Calculated properties

Task: estimate the r²SCAN result for IrFe$_{8}$ (301) (I4/mmm).
Answer: surface energy per unit area 2.54 J/m2

Task: estimate the r²SCAN result for SnZnSb$_{2}$ (101) (I$\bar{4}$2d).
Answer: surface energy per unit area 0.59 J/m2

Task: estimate the r²SCAN result for the (001) surface of CIPS (InCuP$_{2}$S$_{6}$) (Cc).
Answer: surface energy per unit area 0.04 J/m2

Q: What does r²SCAN give for W$_{2}$SrO$_{6}$ (101) (Pnma)?
A: The surface energy per unit area is 0.99 J/m2.